| compound | symmetry | functional | E_f [eV/atom] |
|---|---|---|---|
| Sc2Si3 | Imm2 | r2SCAN meta-GGA | -0.56 |
| ordered SnSe0.8Te0.2 | R-3m | r2SCAN meta-GGA | -0.38 |
| BaGa2O4 | C2 | SevenNet-0 (machine-learned potential) | -2.25 |
| CaBr4 | P-1 | r2SCAN meta-GGA | -1.51 |